r2SCAN+SOC predicts that Ti substituting for W (site 4 of 4) in NbW7 [P4/mmm] (1 in 28) (remark: doubtful: it includes the strain energy of another functional's geometry) has a substitutional energy of -0.31 eV.